DFT results

When the point defect Sr_Ga in wurtzite GaN (space group P63mc, hexagonal) (in the q = -1 charge state) is calculated with r²SCAN, the d_Sr–N (3 nearest N) is 2.32 Å, the stretching force constant between strontium and each of its 3 nearest nitrogen atoms is 8.3 eV/Å², the interatomic distance r(Sr–N) to the 4th closest N atom is 2.35 Å and the bond-stretching force constant k between Sr and its 4th closest N atom is 7.4 eV/Å².